{"formula": "lone Y ad-atom on Rh(100)", "xc": "r²SCAN+rVV10", "remark": "this method missed its lab check on barriers; the program warned about an electronic state", "minimum activation energy for surface diffusion by hopping [eV]": 0.503}
{"formula": "P adatom (single, isolated) on monolayer h-BN", "xc": "rev-vdW-DF2", "remark": "the same calculation in r2SCAN+rVV10 missed its lab check on barriers; the search for paths was incomplete; functionals disagree on its spin", "minimum activation energy for surface diffusion by hopping [eV]": 0.002}
{"formula": "lone Co adatom on two epitaxial Rh monolayers strained to the in-plane lattice of the underlying Ir(111)", "xc": "RPBE", "remark": "not checked against measurements; the added element's arrangement is assumed", "minimum activation energy for surface diffusion by hopping [eV]": 0.223}
{"formula": "one Sb adatom on Cl/Si(100)-(2×1) with Cl–Si–Si–Cl dimers", "xc": "DFT-PBEsol", "remark": "the same calculation in r2SCAN+rVV10 missed its lab check on barriers; the adatom is metastable, as it's lower once it enters or rearranges the surface", "minimum activation energy for surface diffusion by hopping [eV]": 0.023, "activation energy for adatom hopping in the second easiest direction [eV]": 0.035}
{"formula": "a single W adatom on Ti(0001) under 1.5% of biaxial compression", "xc": "RPBE", "remark": "not checked against measurements; functionals disagree on its spin", "minimum activation energy for surface diffusion by hopping [eV]": 0.141}
{"formula": "a single Rh adatom on Al(100)", "xc": "RPBE", "remark": "the same calculation in r2SCAN+rVV10 missed its lab check on barriers; the adatom is metastable, as it's lower once it enters or rearranges the surface; it may sink or react before it hops; the adatom is partly embedded, or the surface buckles under it", "minimum activation energy for surface diffusion by hopping [eV]": 0.368}
{"formula": "lone Ag ad-atom on Os(0001)", "xc": "r²SCAN+rVV10", "remark": "this method missed its lab check on barriers", "minimum activation energy for surface diffusion by hopping [eV]": 0.087}
{"formula": "lone Ge ad-atom on Hf(0001)", "xc": "RPBE", "remark": "the same calculation in r2SCAN+rVV10 missed its lab check on barriers; the slab's magnetism may be an artefact", "minimum activation energy for surface diffusion by hopping [eV]": 0.284}
{"formula": "single Al adatom on monolayer MoSe2", "xc": "rev-vdW-DF2", "remark": "the same calculation in r2SCAN+rVV10 missed its lab check on barriers; the program warned about an electronic state", "minimum activation energy for surface diffusion by hopping [eV]": 0.200}
{"formula": "Pd/InP(110) (single adatom, bare surface)", "xc": "rev-vdW-DF2", "remark": "the same calculation in r2SCAN+rVV10 missed its lab check on barriers; the adatom is metastable, as it's lower once it enters or rearranges the surface; it may sink or react before it hops; it lies within the top layers, so is no ordinary adatom", "minimum activation energy for surface diffusion by hopping [eV]": 0.180, "activation energy for adatom hopping in the second easiest direction [eV]": 0.940}
{"formula": "lone Mg ad-atom on Nb(110)", "xc": "DFT-PBEsol", "remark": "the same calculation in r2SCAN+rVV10 missed its lab check on barriers", "minimum activation energy for surface diffusion by hopping [eV]": 0.094}
{"formula": "lone Zn ad-atom on W(211)", "xc": "r²SCAN+rVV10", "remark": "this method missed its lab check on barriers; the program warned about an electronic state; the slab's magnetism may be an artefact", "minimum activation energy for surface diffusion by hopping [eV]": 0.346, "activation energy for adatom hopping in the second easiest direction [eV]": 1.000}